Within r²SCAN, intermetallic MgRhCu2 [No. 123] is found to have an unscreened intraband plasma energy of 5.60 eV, a lowest bare plasma energy over all polarisations of 5.34 eV, a quasi-static Q_LSPR (−ε1/ε2) at 633 nm of 0.14, a solar absorptance at zero transmittance of 38 %, a visible light transmittance of a 10 nm film of 24 % and a hyperbolic bandwidth of 0.00 eV. rubidium magnesium gallium antimonide (Rb2MgGaSb2) [No. 72] was studied in r2SCAN+rVV10, where its unscreened intraband plasma energy equals 2.34 eV, its lowest bare plasma energy over all polarisations equals 0.08 eV, its energy of the lowest plasmon mode equals 0.92 eV, its interband transition threshold equals 1.32 eV, its above-plasmon transparency window width equals 0.40 eV and its solar absorptance at zero transmittance equals 64 %. Within r²SCAN, intermetallic LaPt3Al2 [No. 63] is found to have an unscreened intraband plasma energy of 3.68 eV, a lowest bare plasma energy over all polarisations of 3.12 eV, an energy of the lowest plasmon mode of 13.90 eV, a quasi-static Q_LSPR (−ε1/ε2) at 633 nm of 0.22, a solar absorptance at zero transmittance of 39 % and a visible light transmittance of a 10 nm film of 29 %. Within r²SCAN, CaSc2Zn6 [P6/mmm] is found to have an unscreened intraband plasma energy of 4.52 eV, a lowest bare plasma energy over all polarisations of 3.17 eV, an energy of the lowest plasmon mode of 13.29 eV, a quasi-static Q_LSPR (−ε1/ε2) at 633 nm of 0.67, a solar absorptance at zero transmittance of 36 % and a visible light transmittance of a 10 nm film of 41 %. zirconium nickel phosphide (Zr6Ni20P13) [No. 174] was studied in r²SCAN, where its unscreened intraband plasma energy equals 1.69 eV, its lowest bare plasma energy over all polarisations equals 1.17 eV, its energy of the lowest plasmon mode equals 20.65 eV, its solar absorptance at zero transmittance equals 47 %, its visible light transmittance of a 10 nm film equals 28 % and its hyperbolic bandwidth equals 0.00 eV. Within r²SCAN, intermetallic Mg5Au4Ga4 [No. 87] is found to have an unscreened intraband plasma energy of 5.88 eV, a lowest bare plasma energy over all polarisations of 5.43 eV, an energy of the lowest plasmon mode of 11.58 eV, a quasi-static Q_LSPR (−ε1/ε2) at 633 nm of 1.1, a solar absorptance at zero transmittance of 20 % and a visible light transmittance of a 10 nm film of 17 %. Ca2PdZn16 [R3m] was studied in r²SCAN, where its unscreened intraband plasma energy equals 4.47 eV, its lowest bare plasma energy over all polarisations equals 4.19 eV, its energy of the lowest plasmon mode equals 11.74 eV, its quasi-static Q_LSPR (−ε1/ε2) at 633 nm equals 0.67, its solar absorptance at zero transmittance equals 26 % and its visible light transmittance of a 10 nm film equals 20 %. intermetallic BaBi5 [No. 65] was studied in r2SCAN+rVV10, where its unscreened intraband plasma energy equals 4.91 eV, its lowest bare plasma energy over all polarisations equals 4.14 eV, its energy of the lowest plasmon mode equals 12.14 eV, its quasi-static Q_LSPR (−ε1/ε2) at 633 nm equals 0.42, its solar absorptance at zero transmittance equals 29 % and its visible light transmittance of a 10 nm film equals 17 %.